When (dimethylamino)trimethylsilane adsorbed on Si(100)-2×1:H, with a single H on every dimer atom (simulation cell cross-section 1.18 nm²) is calculated with ωB97M-V//r2SCAN+rVV10 (remark: not checked against measurements), the adsorption energy of the intact molecule, negative when bound is -0.53 eV.

When a Rh-for-Al substitution in corundum (alumina) is calculated with DD-RSH-CAM (remark: a further charge may be stable), the lowest stable defect charge state is -4 e.

When the reaction Ru(EtCp)2 → C14H17Ru* + H* (dissociative adsorption) on Ir(111), with a quarter layer of O in fcc hollows (2×2) (1.02 nm² cell) is calculated with r2SCAN+rVV10, the zero-point vibrational energy (ZPVE) correction to the barrier height, measured from the adsorbed state is -0.15 eV, the zero-point vibrational energy (ZPVE) correction to the TS energy, relative to the separated reactants is -0.15 eV, the change in the pre-reaction adsorption energy on including ZPE is 0.00 eV and the ZPE contribution to the overall reaction energy, from the separated reactants to the product is -0.13 eV.

When Br_Ni in NiSi2(111) (Si-terminated, site depth 3.8 Å) (Br moves off-site on relaxation) is calculated with rev-vdW-DF2, the perpendicular height of bromine measured from the outermost atoms of the clean surface is -2.72 angstrom, the Δr(Br) relative to the lattice site is 1.25 angstrom, the nearest-neighbor Br–Si distance is 2.32 angstrom, the Br Bader charge is -0.75 e and the max. host atom displacement is 1.03 angstrom.

We ran r2SCAN on a 180° domain wall of (100) orientation in HfO2 in its polar orthorhombic Pca2_1 structure (model with retained tetragonal pattern and half-cell polar-layer offset, -2% biaxial strain perpendicular to the polarization axis) (remark: not checked against measurements) and found that its E_DW is 555.9 mJ/m², its barrier for the whole wall to move one step, with oxygen staying in its cation tetrahedron is 8.7 mJ/m² and its polarization change across the domain wall, O staying in its cation tetrahedron is 117.5 μC/cm².

We ran HSE06 on r2SCAN geometries on an O atom (bonded to 2 Ga and 1 Zn; 3.05 Å from the defect) at an O vacancy (charge +2; the missing O was bonded to 1 Ga and 3 Zn; nearest metals Zn at 2.0 Å, Zn at 2.3 Å, Zn at 2.5 Å, Ga at 3.2 Å and Ga at 3.2 Å) in amorphous oxide of Ga and Zn in the atomic ratio 1:1 (remark: such values missed their lab check; a learned potential made the glass; includes a lasting rearrangement of the glass) and found that its ¹⁷O C_Q is 5.37 MHz.

When a Ga atom (bonded to 5 O; 3.32 Å from the defect) at an O vacancy (charge 0; the missing O was bonded to 3 In and 1 Ga; nearest metals Ga at 1.8 Å, In at 1.8 Å, In at 2.2 Å, In at 2.5 Å and Ga at 3.3 Å) in amorphous In-Ga oxide (In:Ga = 1:1) is calculated with LAK on r2SCAN geometries (remark: such values missed their lab check; a learned potential made the glass), the nuclear quadrupole coupling constant C_Q of ⁷¹Ga is -19.3 MHz.

We ran DD-PBE0 on HSE06 geometries on a N antisite on the O site neighboring H in an interstitial position in sinoite (disilicon dinitride oxide) (charge +1, spin 1/2, about Cs symmetry, nucleus: N with 1 H at 1.03 Å and 2 Si at 1.78 Å, part of the defect and with the most spin) and found that its a_iso(¹⁴N) is 26.7 MHz, its ¹⁴N anisotropic hyperfine constant b (A∥ = a + 2b) is 35.3 MHz, its e²Qq/h (¹⁴N) is -2.49 MHz and its Voronoi atomic spin population ρ is 0.658 electrons.